Task: estimate the r2SCAN+D3(BJ) result for a sheet of CuV2F12 (P-1) (1 layer).
Answer: E_f -2.68 eV per atom

Task: estimate the LDA result for Y4Fe4InGa (C2/m).
Answer: E_f -0.23 eV per atom

Q: What does r²SCAN give for a (100) film of Ba2MgAsSb (about 10 Å thick (on the ordered crystal's own axes), with Ca for the outermost Ba)?
A: The electron affinity (EA) is 2.66 eV.

Task: estimate the BLYP result for a copper dopant on an iridium site (Cu(Ir)) in tetragonal IrCoSi4 (P4/mmm, #123) (1 in 4).
Answer: DOS near E_F (about ±0.4 eV) 0.286 states/eV per atom